crystal; space group; system; functional; heat of formation [eV/atom]
MnGa₂; P4/mmm, no. 123; -; r²SCAN+rVV10; -0.17
Ti₈N₈H; F4̄3m, no. 216; ISPIN = 1; r²SCAN; -1.68